Calculated properties

harmonic transition-state theory on RPBE//rev-vdW-DF2 predicts that (CH3)3CNH2* dissociation to CH3C(CH2)(CH3)NH2* + H* on CO/Ru(0001) with 7.9 CO species/nm² (supercell area of 1.02 nm²) (remark: any barrier to entering the layer is left out; may be too fast, as any rise to the separated fragments isn't counted) has a log10 of the probability of reaction per impinging gas molecule at 300 °C, provided the layer does not block it of -17.5.
harmonic transition-state theory on optB88-vdW//rev-vdW-DF2 gives the reaction MoH2Cp2* → MoH2(cyclo[CCHCHCHCH])(Cp)* + H* on Mo(111) (remark: the same calculation in rev-vdW-DF2 missed its lab check on barriers; it probably has a faster way to split; only an estimate, as no saddle converged; further bonds break past the saddle) a log10 of the probability of reaction per surface impingement from the gas at 300 °C of 0.0.